{"formula": "Sr3BiCuTi3O12", "sg": "Cc", "xc": "HSE06", "theoretical band gap [eV]": 2.13}
{"formula": "CaMgSi", "sg": "P4/nmm", "xc": "r2SCAN", "density [g/cm³]": 2.20, "energy above competing phases [meV/atom]": 25, "cohesive energy [eV/atom]": 3.30}
{"formula": "RbAg2VSe3S", "sg": "C2", "xc": "G0W0@r²SCAN (with r²SCAN's spin-orbit coupling added)", "theoretical least direct gap by G0W0 with spin-orbit coupling [eV]": 1.84, "theoretical excess of the least direct gap over the band gap by G0W0 with spin-orbit coupling [eV]": 0.20}
{"formula": "anti-CdCl2-type Y2C", "xc": "a learned potential, on slabs that it relaxed and DFT didn't", "mean surface energy of the equilibrium shape, from slabs that a learned potential relaxed and DFT didn't [J/m²]": 1.12, "share of the equilibrium shape on its main form of face, from slabs that a learned potential relaxed and DFT didn't [%]": 69, "flatness of the equilibrium shape, from slabs that a learned potential relaxed and DFT didn't": 1.33, "elongation of the equilibrium shape, from slabs that a learned potential relaxed and DFT didn't": 1, "sphericity of the equilibrium shape, from slabs that a learned potential relaxed and DFT didn't": 0.87}
{"formula": "Bi4AuMo2ReO16", "sg": "P1", "xc": "r2SCAN", "volume [Å³/atom]": 14.4}
{"formula": "W3Mo4C5", "sg": "P-6m2", "xc": "r2SCAN", "energy of formation [eV/atom]": -0.05}
{"formula": "Pb2PoO6", "sg": "P-31m", "xc": "r2SCAN", "shear modulus [GPa]": 59, "Young's modulus [GPa]": 157}
{"formula": "Lu4CoIr3", "sg": "Im-3m", "xc": "r2SCAN", "largest atomic moment [μB]": 1.47, "magnetisation [T]": 0.00, "size of the spin polarisation at Fermi level [%]": 0.00, "lead of parallel spins over the best other order [meV per magnetic atom]": -72}